Computed values

| compound | symmetry | system | method | remark | result |
|---|---|---|---|---|---|
| HfO2 in the tetragonal P42/nmc phase with 12.5% gallium and 12.5% tantalum substitution on the cation sublattice | - | fully relaxed Hf24Ga4Ta4O64 supercell, one special quasi-random structure | HSE06 | the same calculation in r2SCAN+rVV10 missed its lab check; the tetragonal cell is distorted, and is tetragonal only on average; the cell is held, and may deform if free; functionals disagree widely | mean static relative permittivity at constant strain 35.9; lowest principal clamped static permittivity ε^S 17.3; intermediate principal value of the clamped static dielectric tensor 39.8; highest principal static relative permittivity at constant strain 50.6 |
| bixbyite In2O3 | - | substitutional cobalt on the indium site, +1 charge state, spin-1/2, at the In site with 6 O neighbors at an average distance of 2.18 Å, near-S6 symmetry | r2SCAN on HSE06 geometries | - | integrated spin density summed over all Co sites 1.04 electrons; integrated spin density summed over all In sites 0.01 electrons; integrated spin density summed over all O sites -0.06 electrons |
| the reaction SiFI* → SiI* + F* on Si-terminated C49-TiSi2(021) (axes a < c < b) | - | - | harmonic transition-state theory on r2SCAN+rVV10//rev-vdW-DF2 | the same calculation in rev-vdW-DF2 missed its lab check on barriers | base-10 logarithm of the forward reaction rate constant in s⁻¹ at 200 °C 3.2; base-10 logarithm of the forward reaction rate constant in s⁻¹ at 300 °C 4.9; base-10 logarithm of the forward reaction rate constant in s⁻¹ at 400 °C 6.1; log10 of the reverse rate constant in s⁻¹ at 300 °C, per site at unit coverages 2.7 |
| zinc-blende AlP | F-43m, #216 | substitutional hydrogen on the phosphorus site, chemical potentials referenced to the elemental phases | r2SCAN with HSE06 band edges | not checked against measurements | formation energy (EF = Eg/2) 3.89 eV; q minimizing the formation energy E_f(q) at EF = Eg/2 above the VBM 2 e |
| interstitial H near the interface of pseudomorphic Si0.5Ge0.5 on Si(001) | - | 8.1 Å into the Si0.5Ge0.5 from interface 1, bonded to 1 Ge + 1 Si at charge +1, bonded to 1 Si at charge -1, Fermi level at the VBM of Si0.5Ge0.5, against H2 molecules | HISS | one site in one model; not checked against measurements | E_form(q = +1) 1.20 eV; E_form(q = 0) 2.05 eV; E_form(q = -1) 2.16 eV |
| TaNi2 | I4/mmm | r2SCAN structure | LAK | the lattice has imaginary phonons at 295 K in one or more functionals | average carrier speed at the Fermi level 5.00 ×10⁵ m/s |
| Al2O3 on gallium-terminated (001) GaAs | - | mean line of the regular As atoms inside the GaAs in a stack | r2SCAN ΔSCF on HSE06 geometries | one small model of the interface | solid-minus-gas difference in arsenic 3d binding energy, taken from the top of the GaAs valence band for the solid and from the vacuum level for AsH3 gas -8.23 eV |
| Si vacancy on the Si-terminated (210) surface of CsCl-type RuSi | - | most stable bulk-truncated termination | r2SCAN | not checked against measurements; this ideal face wouldn't be stable in equilibrium | harmonic TST attempt frequency for the hop across [001] 11 THz; absolute value of the imaginary vibrational frequency at the transition state, across [001] 2.4 THz |
| SiF2I2 on Si-terminated tetragonal MoSi2(112) | - | - | detailed balance with unit sticking on r2SCAN+rVV10//rev-vdW-DF2 | the same calculation in rev-vdW-DF2 missed its lab check on binding energies | base-10 logarithm of the desorption rate constant in s⁻¹ at 200 °C 11.7; base-10 logarithm of the desorption rate constant in s⁻¹ at 300 °C 12.6; base-10 logarithm of the desorption rate constant in s⁻¹ at 400 °C 13.1 |
| gas-phase electron-impact dissociative ionization MoF2(NH2) + e⁻ → NH2⁺ + MoF2 + 2e⁻ | - | - | PBE0-D3(BJ)//ωB97X-D3(BJ) | not checked against measurements | minimum energy thermochemically required for the reaction at 0 K 14.80 eV |
| BNiTa | Cmcm, #63 | after r2SCAN structural relaxation, unit cell with c < a < b | r2SCAN + SOC + Boltzmann transport with a constant mean free path | the same calculation in r2SCAN missed its lab check; so anisotropic that a polycrystal's value can lie far from the mean | Hall carrier concentration nH at 295 K (from the magnitude of the mean RH) 3.54 ×10²² cm⁻³; Hall mobility at 295 K normalized to a 1 nm mean free path 1.01 cm²/Vs |
| O-site vacancy in amorphous quaternary In–Ga–Zn–O, In:Ga:Zn = 3:2:1 | - | N = 174 atoms, sample 2 | r2SCAN | a learned potential made the glass; not checked against measurements | mean relative energy of all O-site configurations, each locally relaxed only, vs. the lowest-energy structure found, charge +2 1.51 eV; spread (standard deviation) of the site energies over all O sites in charge state +2, each locally relaxed 0.65 eV |